KAcSeS (R3m, No. 160) by r2SCAN+rVV10 → DOS effective mass md* of the conduction band 1.4 m_0, effective density of states in the conduction band at 300 K 4.2e+19 per cm³, energy separation between the two lowest conduction bands 1.98 eV, effective hole mass 1.7 m_0, hole density-of-states effective mass 2.7 m_0, valence band effective density of states Nv at 300 K 1.1e+20 per cm³
In2O3 (R-3, No. 148) by DFT-r2SCAN → DOS effective mass md* of the conduction band 0.21 m_0, effective density of states in the conduction band at 300 K 2.4e+18 per cm³, energy separation between the two lowest conduction bands 3.91 eV, effective hole mass 3.0 m_0, hole density-of-states effective mass 11 m_0, valence band effective density of states Nv at 300 K 9.2e+20 per cm³
Np(PO4)F (C2/m, No. 12) by DFT-r2SCAN → DOS effective mass md* of the conduction band 19 m_0, effective density of states in the conduction band at 300 K 2.1e+21 per cm³, separation between the lowest conduction band and the next one of the same spin 0.00 eV, effective hole mass 15 m_0, hole density-of-states effective mass 14 m_0, valence band effective density of states Nv at 300 K 1.3e+21 per cm³
pyrargyrite (Ag3SbS3) by r2SCAN+rVV10 → DOS effective mass md* of the conduction band 0.94 m_0, effective density of states in the conduction band at 300 K 2.3e+19 per cm³, energy separation between the two lowest conduction bands 0.45 eV, effective hole mass 0.48 m_0, hole density-of-states effective mass 0.49 m_0, valence band effective density of states Nv at 300 K 8.7e+18 per cm³
C18H28CuF2N4O6 (P-1) by r2SCAN+rVV10 → DOS effective mass md* of the conduction band 13 m_0, effective density of states in the conduction band at 300 K 1.2e+21 per cm³, separation between the lowest conduction band and the next one of the same spin 0.53 eV, absolute energy difference between the majority- and minority-spin conduction band edges 0.53 eV, hole density-of-states effective mass 11 m_0, valence band effective density of states Nv at 300 K 9.5e+20 per cm³
CsRb2Br3 (P-3m1) by r2SCAN+rVV10 → DOS effective mass md* of the conduction band 0.38 m_0, effective density of states in the conduction band at 300 K 5.9e+18 per cm³, energy separation between the two lowest conduction bands 1.28 eV, effective hole mass 3.5 m_0, hole density-of-states effective mass 6.9 m_0, valence band effective density of states Nv at 300 K 4.5e+20 per cm³
C20H32CoN6O12 (P-1, No. 2) by r2SCAN+rVV10 → DOS effective mass md* of the conduction band 4.2 m_0, effective density of states in the conduction band at 300 K 2.1e+20 per cm³, separation between the lowest conduction band and the next one of the same spin 0.22 eV, absolute energy difference between the majority- and minority-spin conduction band edges 0.01 eV, hole density-of-states effective mass 10 m_0, valence band effective density of states Nv at 300 K 8e+20 per cm³
Sr2Cu2ZnO2Se2 (I4/mmm, No. 139) by DFT-r2SCAN → DOS effective mass md* of the conduction band 0.18 m_0, effective density of states in the conduction band at 300 K 2e+18 per cm³, energy separation between the two lowest conduction bands 1.50 eV, effective hole mass 1.1 m_0, hole density-of-states effective mass 3.3 m_0, valence band effective density of states Nv at 300 K 1.5e+20 per cm³
Rb3NaAu2Sb2 (Pm) by r2SCAN+rVV10 → DOS effective mass md* of the conduction band 0.42 m_0, effective density of states in the conduction band at 300 K 6.9e+18 per cm³, energy separation between the two lowest conduction bands 0.78 eV, effective hole mass 2.2 m_0, hole density-of-states effective mass 4.1 m_0, valence band effective density of states Nv at 300 K 2.1e+20 per cm³
Y5Co2O12 (P1, No. 1) by r2SCAN+U → DOS effective mass md* of the conduction band 16 m_0, effective density of states in the conduction band at 300 K 1.6e+21 per cm³, separation between the lowest conduction band and the next one of the same spin 0.27 eV, effective hole mass 5.4 m_0, hole density-of-states effective mass 6.5 m_0, valence band effective density of states Nv at 300 K 4.2e+20 per cm³
CsAgYBr5 (C2/c, No. 15) by r2SCAN+rVV10 → DOS effective mass md* of the conduction band 0.64 m_0, effective density of states in the conduction band at 300 K 1.3e+19 per cm³, energy separation between the two lowest conduction bands 0.44 eV, effective hole mass 1.6 m_0, hole density-of-states effective mass 1.5 m_0, valence band effective density of states Nv at 300 K 4.5e+19 per cm³
BaAgAs (P6_3/mmc, No. 194) by r2SCAN+rVV10 → DOS effective mass md* of the conduction band 0.13 m_0, effective density of states in the conduction band at 300 K 1.2e+18 per cm³, energy separation between the two lowest conduction bands 0.05 eV, effective hole mass 0.19 m_0, hole density-of-states effective mass 0.37 m_0, valence band effective density of states Nv at 300 K 5.7e+18 per cm³